Simulation summary

The (100) surface of Cs2ZnSnTe4 [I-42m] (13.5 Å film) was studied in HSE12s+SOC, where its E_vac − E_VBM equals 5.41 eV. The neutral Si vacancy (V_Si) (next to 4 Ge, 1 Mo, 1 Si and 4 W) in ordered W0.5Mo0.5Ge0.5Si1.5 [No. 123] (48-atom simulation cell, with respect to the elemental phases) was studied in optPBE-vdW (remark: doubtful: it includes the strain energy of another functional's geometry), where its E_form equals 1.32 eV. HfGe2SiO8 [No. 71] was studied in DFT-PBEsol, where its direction-averaged hole mass m_h (harmonic mean) equals 1.552 mₑ, its G_H equals 119.0 GPa, its Hill Young's modulus E_H equals 304.3 GPa, its max. Γ phonon freq. (computed cell) equals 879.8 cm^-1, its isotropic Poisson ratio (VRH) equals 0.279 and its isotropic aggregate V_P equals 7.583 km/s. MnCoGe [Pnma] was studied in DFT-PBEsol, where its E_form equals -0.22 eV/atom.